According to HSE06, W_i in baddeleyite-type hafnium(IV) oxide (charge -3, spin 1/2, about C1 symmetry, nucleus: O with 3 Hf at 2.05 to 2.09 Å, 3.0 Å from the atom with the most spin) (remark: this charge is never the stable one) has an isotropic ¹⁷O hyperfine coupling a of -39.9 MHz, an axial ¹⁷O hyperfine coupling b (A∥ = a + 2b) of -8.10 MHz, a quadrupole coupling eQVzz/h of ¹⁷O of 0.97 MHz, a field-gradient asymmetry η of 0.81, a net spin on the atom (in its Voronoi cell) of 0.089 electrons and a net s spin on the atom (in its PAW sphere) of 0.005 electrons.

At the DD-PBE0 on HSE06 geometries level, the (O_i + Zr_Si) complex in alpha-quartz silicon(IV) oxide in P3221 (charge +2, spin 1, about C1 symmetry, nucleus: O with 1 Si at 1.62 Å and 1 Zr at 1.94 Å, 2.62 Å from the atom with the most spin) shows an isotropic ¹⁷O hyperfine coupling a of -3.04 MHz, an axial ¹⁷O hyperfine coupling b (A∥ = a + 2b) of -1.73 MHz, a quadrupole coupling eQVzz/h of ¹⁷O of -3.12 MHz and a net spin on the atom (in its Voronoi cell) of 0.015 electrons.

At the r2SCAN on HSE06 geometries level, the (V_O + V_Al) complex in theta-aluminum(III) oxide in C2/m (charge -2, spin 1/2, on the Al site with 4 O at a mean 1.77 Å and the O site with 3 Al at a mean 1.83 Å, about Cs symmetry, nucleus: O with 4 Al at 1.80 to 2.06 Å, 1.93 Å from the atom with the most spin, mean of 2 alike) (remark: in a test radical the isotropic part was over 25% off the all-electron value) shows an isotropic ¹⁷O hyperfine coupling a of -36.5 MHz and an axial ¹⁷O hyperfine coupling b (A∥ = a + 2b) of -4.52 MHz.